crystal; space group; case; theory; remark; atomic volume [A^3/atom]
Ta2VSi2Ge; Cmmm, No. 65; -; PBEsol; -; 14.9
ScNi2Pb; Fm-3m, No. 225; -; rMS-RPBEl; -; 15.9
HfTiZn; P4/nmm, No. 129; -; HSE06; -; 18.1
Ca2SnPb3Te6; C2, No. 5; -; PBEsol; doubtful: it relaxed to a cell whose proportions differ from the given one's by over 8%; 32.5
Ag2GaBO4; I-4, No. 82; -0.75% biaxial strain in the (001) plane; MACE-MPA-0+D3(BJ) (machine-learned potential); -; 11.4
RuPd5; P-62m, No. 189; +1.5% uniaxial strain along [11-20]; MACE-MPA-0 (machine-learned potential); -; 15.2
NbVW2; P4/mmm; -; LAK; -; 16.2
CsGeSbI6; P312, No. 149; -; PBE0; -; 51.0